Simulation summary

P63/mmc PdTe(10-11) on R-3c TeO3(12-32)
functional: r²SCAN+rVV10
shortest interatomic distance across the interface: 1.94 angstrom
interface dipole potential: -0.77 eV

PtSe$_2$(0001)/Bi$_2$O$_2$S(110)
functional: r²SCAN+rVV10
shortest interatomic distance across the interface: 3.32 angstrom
interface dipole potential: 0.33 eV

NiSb(10$\bar{1}$1)/LaAsTe(001)
functional: r²SCAN+rVV10
shortest interatomic distance across the interface: 2.52 angstrom
interface dipole potential: 0.57 eV

SrGa$_4$(112)/PdS(001)
functional: r²SCAN+rVV10
shortest interatomic distance across the interface: 2.33 angstrom
interface dipole potential: -1.38 eV

Zr(0001)/NaBiO$_3$(0001)
functional: r²SCAN+rVV10
shortest interatomic distance across the interface: 2.21 angstrom
interface dipole potential: 0.95 eV

Yb(100)/HfS$_3$(001)
functional: r²SCAN+rVV10
shortest interatomic distance across the interface: 2.67 angstrom
interface dipole potential: -1.97 eV

Pt$_2$Si(100)/ZnSnAs$_2$(100)
functional: r²SCAN+rVV10
shortest interatomic distance across the interface: 2.39 angstrom
interface dipole potential: 0.88 eV

tetragonal YSi$_2$(101)/Sc$_2$O$_2$S(0001)
functional: r²SCAN+rVV10
shortest interatomic distance across the interface: 1.84 angstrom
interface dipole potential: 0.36 eV

CoSi$_2$(111)/KNdTe$_2$(10$\bar{1}$4)
functional: r²SCAN+rVV10
shortest interatomic distance across the interface: 2.69 angstrom
interface dipole potential: 1.25 eV

P21/c MoO2(10-1) on F-43m AlSb(110)
functional: r²SCAN+rVV10
shortest interatomic distance across the interface: 1.73 angstrom
interface dipole potential: 0.31 eV

Ti$_9$Se$_2$(010)/MgO(100)
functional: r²SCAN+rVV10
shortest interatomic distance across the interface: 1.99 angstrom
interface dipole potential: 1.78 eV

Fe$_4$N(110)/Cu$_3$NbSe$_4$(110)
functional: r²SCAN+rVV10
shortest interatomic distance across the interface: 2.43 angstrom
interface dipole potential: -1.47 eV